{"compound": "B4 ZnO", "system": "Na–Na defect pair (Na_Zn–Na_Zn), charge -1, spin 1/2, about Cs symmetry, nucleus: Na with 4 O at 2.15 to 2.25 Å, part of the defect, 2.25 Å from the atom with the most spin", "method": "HSE06", "remark": "the isotropic part lacks core polarization", "a_iso(²³Na) [MHz]": -3.98, "anisotropic HFCC b for Na-23 (A_parallel = a + 2b) [MHz]": 3.81}
{"compound": "alpha-quartz SiO2", "space_group": "P3_221", "system": "Ga–Zr defect pair (Ga_Si–Zr_Si), total magnetic moment 2 μB for q = +1 and 1 μB for q = 0, metastable configuration at q = 0", "method": "DD-r²SCAN", "remark": "it has rearranged away from the named sites; the same atoms are lower as another defect; such values missed their lab check", "vertical luminescence energy for conduction-band electron capture, initial defect charge +1 [eV]": 5.58, "vertical electron photoionization energy of the defect in charge state 0 [eV]": 10.28, "E_em for hole capture at q = 0 (vertical, if radiative) [eV]": 0.30, "vertical optical ionization energy, hole to the valence band, initial charge state +1 [eV]": 5.00}
{"compound": "incoming H atom adsorbed on Mo(110) with 10.7 CO per nm² already on the surface", "system": "supercell area of 1.12 nm²", "method": "rev-vdW-DF2", "shortest interfacial H–Mo bond, adsorbate H to surface Mo [Å]": 1.90}
{"compound": "amorphous In-Ga-Zn-O (In:Ga:Zn = 1:2:1)", "system": "O atom (neighbours Ga at 1.80 Å (which has 4 O), Zn at 1.89 Å (4 O), In at 2.05 Å (5 O)), defect-free quenched model 5 in its rearranged, lower-energy state, convolved with a 1 eV broadening function, energy axis calibrated on the observed ZnO peak", "method": "LAK with a full core hole on r²SCAN geometries", "remark": "such values missed their lab check; a learned potential made the glass", "O K-edge absorption onset at a cross section of 0.25 Mb [eV]": 531.95, "O K-edge XAS centroid (528–548 eV) [eV]": 538.79, "photon energy of the 1st of 2 absorption maxima at the oxygen K edge [eV]": 534.6, "E_peak (O K-edge XAS, 2nd of 2 peaks) [eV]": 538.8}
{"compound": "amorphous In-Ga-Zn oxide (In:Ga:Zn = 3:1:1)", "system": "O atom (bonded to 1 In, 1 Ga and 2 Zn; 3.67 Å from the defect) at an O vacancy with one H 4.0 Å away (charge -1; as H on metal; the missing O was bonded to 2 In and 2 Zn; the metals nearest to the vacant site are Ga at 1.6 Å, In at 1.6 Å, Zn at 2.1 Å, Ga at 3.2 Å and Zn at 3.4 Å)", "method": "r2SCAN", "remark": "not checked against measurements; a learned potential made the glass; it may ionize in a larger cell; metals trap two of the electrons, and in HSE06 such forms are almost never as stable as charge +1; without the cell's charged background, about 0.2 eV higher per unit of positive charge; with the core hole its sign may differ", "initial-state chemical shift of the O 1s binding energy from its mean in the defect-free film [eV]": 0.36, "defect-induced initial-state shift in the O 1s binding energy of the same atom [eV]": -0.04}
{"compound": "one V atom on free-standing monolayer 1H-MoTe2 with two Te vacancies, one in each face and as close as they can be", "method": "RPBE on r²SCAN+rVV10 geometries", "remark": "not checked against measurements; leaving the opening costs more", "energy barrier for passing through the monolayer from the landing site [eV]": 0.87}
{"compound": "3C-SiC", "space_group": "F-43m", "system": "C–C defect pair (C_Si–C_Si), 3C polytype, charge +1, Cs symmetry, local vibrational mode: the 5th highest of 5, mainly a stretch of C-C, in a phonon gap", "method": "r2SCAN", "fraction of the mode's kinetic energy on one C atom 1.69 Å from the defect C atom": 0.54, "share of the mode's kinetic energy on the defect's C with the longer distance to its nearest C": 0.10, "mode KE fraction on C at 1.68 Å from the defect C (maximum over 2 such atoms)": 0.05, "mode KE fraction on a C neighbor at 1.68 Å from the defect C (lower value of 2 such neighbors)": 0.04}
{"compound": "gas-phase dissociative ionization e⁻ + ScCl3(PMe3) → ScCl3 + PMe3⁺ + 2 e⁻", "method": "B2GP-PLYP-D3(BJ)//ωB97X-D3(BJ)", "remark": "not checked against measurements", "thermochemical reaction threshold ΔE(0 K) [eV]": 9.41}